Computed values

Crystal	Symmetry	Theory	Remark	Result
CaPd2Zn2	I4/mmm, tetragonal	DFT (PBEsol)	without LO-TO splitting	highest optical phonon frequency at Γ 200 1/cm
TaAgAl	I4mm, tetragonal	DFT (PBEsol)	-	lowest optical phonon frequency at Γ (imaginary shown as negative) 96.81 1/cm; phonon-induced electrical resistivity parallel to the basal plane at 300 K 23.59 μΩ·cm; e-ph resistivity at 300 K (I ∥ c) 58.23 μΩ·cm; electron-phonon interaction constant lambda 0.573; electronic mean free path at T = 300 K 7.233 nm